Calculated properties

According to r2SCAN+rVV10, the reaction Si-H* + SnCl4 → Si-Cl* + SnHCl3 on H-passivated Si(100)-2×1 with each dimer atom bonded to one H (surface cell area 1.18 nm²) has a length of the Si-Cl bond created by the reaction, measured in the product of 2.08 Å.